Simulation summary

Crystal, Space group, Functional, Result
zinc orthotellurate (12-32) surface, #148, DFT-r2SCAN, surface energy σ 1.05 J/m^2
MgRh₃Ga₂, #164, DFT-r2SCAN, E_f -0.78 eV/atom
LiZn₂BO₄, #121, DFT-r2SCAN, magnetic moment 0.00 Bohr magnetons per atom
Mn₃Al₂Si₄, #21, DFT-r2SCAN, magnetic moment 0.00 Bohr magnetons per atom